Computed values

NH3 adsorbed on Ir(100), in-plane cell area 1.19 nm²
functional: harmonic free energies on RPBE//rev-vdW-DF2
remark: rough, and ignores reactions
equilibrium adlayer density at 200 °C in 10 Pa NH3: 0.0 per nm²
equilibrium adlayer density at 300 °C in 10 Pa NH3: 0.0 per nm²
equilibrium adlayer density at 400 °C in 10 Pa NH3: 0.0 per nm²